First-principles data

## Li2Sb2SeS3 (Pm, #6)
r2SCAN results
remark: doubtful: the cell and its end members may not have kept one structure
enthalpy of mixing ΔH_mix from the P21/m end members LiSbS2 and LiSbSe2: 7.850 meV per atom